BiSO in I4/mmm by DFT-r2SCAN (remark: without LO-TO splitting) => top optical phonon 517 cm-1
LaBrI<sub>2</sub> in Cmcm by rVV10 (remark: without LO-TO splitting) => top optical phonon 156 cm-1
Na<sub>2</sub>Mg<sub>2</sub>Si<sub>2</sub>O<sub>7</sub> in P-31m by DFT-HSE06 (remark: without LO-TO splitting) => top optical phonon 1110 cm-1
H4SnNCl3 in R3 by MACE-MPA-0 (machine-learned potential) (remark: without LO-TO splitting) => top optical phonon 3262 cm-1
CsFeF<sub>6</sub> in R-3m by MACE-MPA-0+D3(BJ) (machine-learned potential) (remark: doubtful: it relaxed to a cell whose proportions differ from the given one's by over 8%; without LO-TO splitting) => top optical phonon 518 cm-1
V<sub>2</sub>TaSn in Cmcm, under biaxial strain of -2.25% in the (001) plane by PET-OMat-S (machine-learned potential) (remark: without LO-TO splitting) => top optical phonon 301 cm-1
Ti<sub>2</sub>ZrVGe<sub>2</sub> in P-4m2, under biaxial strain of -1.5% in the (001) plane by PET-OMat-S (machine-learned potential) (remark: without LO-TO splitting) => top optical phonon 335 cm-1
BaCaAuP in F-43m by DFT-PBEsol (remark: without LO-TO splitting) => top optical phonon 157 cm-1
Al4SbP3 in P21 by DFT-HSE06 (remark: without LO-TO splitting) => top optical phonon 436 cm-1
In4N3As in P3m1 by SOGGA (remark: doubtful: the k-mesh, or the interpolation on it, may be too coarse; without LO-TO splitting) => top optical phonon 532 cm-1
Cr<sub>2</sub>AlB in P6<sub>3</sub>/mmc, +1.6% uniaxial deformation along [11-20] by SevenNet-0 (machine-learned potential) (remark: without LO-TO splitting) => top optical phonon 874 cm-1
VWMoRu in F-43m by DFT-r2SCAN (remark: without LO-TO splitting) => top optical phonon 241 cm-1